Calculated properties

Task: estimate the r²SCAN result for triclinic Sc2S3 [P-1].
Answer: length of lattice vector a 6.410 Å, lattice parameter b 6.411 Å and lattice constant c 12.27 Å

Task: estimate the DFT-LDA result for orthorhombic Pt2Mo (110) [Immm] (13.5 Å slab).
Answer: calculated energy gap 0.00 eV